Simulation summary

According to mBJ, CoPS (space group Pmn21) has a conduction-band effective mass of 0.83 m₀.
According to vdW-DF-C09, GaFeMnMo (space group F4̄3m) has a formation energy from the elements of -0.09 eV/atom.
According to hybrid DFT (HSE06), Al₁₀MgO₁₆ (space group R3m) (+0.8% uniaxial strain along [1-100]) has a length of lattice vector a of 5.685 Å, a c-axis lattice parameter of 27.07 Å, a density ρ of 3.636 g/cm3, an average nearest-neighbor distance of 1.816 Å, a minimum first-shell distance around Al of 1.748 Å and a distance from Al to its farthest first-shell neighbor of 2.027 Å.
According to MS-B86bl, Al₃Co₃NbTa (space group P4mm) (-1% biaxial strain in the (001) plane) has a cell volume per atom of 13.7 Å3/atom.